Computed values

Crystal; Symmetry; System; Functional; Remark; ΔE_B(Bi 4f) relative to Bi_Si (q = +1) [eV]; Initial-state component of the Bi 4f XPS chemical shift, referenced to bismuth substituting for silicon in the +1 charge state [eV]; Final-state contribution to the Bi 4f core-level shift relative to Bi on the Si site in charge state +1 [eV]
diamond cubic Si; Fd-3m; Bi on Si's site next to In on Si's site, charge 0, atom: Bi with 3 Si at 2.60 Å and 1 In at 2.79 Å, part of the defect; r²SCAN ΔSCF; "such values missed their lab check, which had only other elements; one k-point can split like atoms by about 0.3 eV; the frozen core may make Bi's shifts too large"; -0.68; -0.68; 0.00